Calculations on a neutral Cu vacancy in a sheet of Cu2MoCl6 (36-atom cell) with DFT-PBEsol yield a total spin magnetic moment of the cell of 7 μ_B and a maximum local spin moment of 1.540 μ_B.
Calculations on a Zn4O3S(100) slab (I-42m) (11.9 Å thick layer) with BLYP yield a computed lowest direct band-gap energy E_dir of 0.321 eV.
With DFT-HSE06, we obtain for copper germanium selenide (Cmc21) a mass density of 5.519 g cm⁻³, a mean NN distance of 2.380 Å, a lattice parameter a of 11.81 Å, a b-axis lattice constant of 6.843 Å, a c lattice constant of 6.505 Å and an average distance from Ge to its 4 nearest neighbors of 2.398 Å. Measurements on Cu2GeSe3 (monoclinic) find a density of 5.622 g/cm³ (calculated from lattice parameters, X-ray).
With DFT-PBEsol, we obtain for vanadium-site zirconium in V2TaGe6 (C222) (site fraction 1/8) a substitution energy E_sub of -1.0 eV.
Calculations on In2AuBaGe (I4mm) with OFR2 (remark: doubtful: it includes the strain energy of another functional's geometry) yield a formation enthalpy of -0.6 eV/atom.
Calculations on a neutral arsenic-on-iron antisite defect in iron(III) arsenate (C2) (24-site supercell) with DFT-HSE06 yield a computed largest spacing between adjacent energy levels near the Fermi level of 3.103 eV, a computed electronic gap between occupied and empty levels of 3.103 eV, a total spin magnetic moment of the cell of 5 μ_B and a maximum local spin moment of 4.009 μ_B.
Calculations on ruthenium-site cobalt in Ni3RuTi4 (P4/mmm) (site fraction 1/4) with DFT-PBEsol yield a density of states N(E) averaged over approximately E_F ± 0.4 eV of 1.213 states/eV per atom.
Calculations on a neutral zinc vacancy (5-fold site) in Al4Zn3MgBa2 (P-4m2) (30-site supercell) with DFT-r2SCAN yield a mean radial displacement of the defect's first coordination shell (positive outward) of 0.191 Å and a greatest distance moved by any host atom of 0.761 Å.
With SCAN+rVV10, we obtain for Al2Tl2Li4Se3S5 (P1) (remark: doubtful: it includes the strain energy of another functional's geometry) an energy relative to the composition-weighted average of Li2TlAlSe4 and Li2TlAlS4 in their I-4 forms of 2.502 meV atom⁻¹.
Calculations on VFe2Sn2Pb (Cmmm) with PBEsol+DMFT yield a largest local d moment surviving at long times in the paramagnet of 1.907 μ_B and a largest instantaneous d-electron local moment of 2.364 μ_B.
With DFT (LDA), we obtain for AuPdNiTa (F222) a density of states N(E) averaged over approximately E_F ± 0.4 eV of 0.676 states/eV per atom.
With DFT-r2SCAN, we obtain for a neutral indium-on-scandium antisite defect in In2Sc2S (R-3m) (35-site supercell) a density of states N(E) averaged over approximately E_F ± 0.4 eV of 0.541 states/eV per atom.